Formula  Space group  Theory  Highest polar LO phonon frequency [cm^-1]
PdRhF6  No. 14  r²SCAN and HSE06  600
MgZn3Te4  No. 121  r²SCAN and r²SCAN+rVV10  277
BaGeAs2  No. 122  r²SCAN and r²SCAN+rVV10  285
LaZr2F11  No. 72  r2SCAN meta-GGA  643
ReTeS  No. 216  r2SCAN meta-GGA  449
Mg2Al2Te2S3  No. 164  r²SCAN and r²SCAN+rVV10  570
K2PtAs2  No. 63  r²SCAN and r²SCAN+rVV10  282
GeTe2F12  No. 58  r2SCAN meta-GGA  700
SrCaMn(PO4)2  No. 2  r²SCAN+U and HSE06  1158
Zn2TeSe  P3m1  r²SCAN and r²SCAN+rVV10  239
BaMg2V2O8  No. 142  r2SCAN meta-GGA  927
Sr2AlRuO6  No. 225  r²SCAN and HSE06  788
AgH3C5O3S  No. 2  r2SCAN meta-GGA  3240
LaInIrO6  No. 163  r²SCAN and HSE06  705
Ag2FeInO4  No. 164  r²SCAN+U and HSE06  666
PrB2O4Cl  P-1  r2SCAN meta-GGA  1574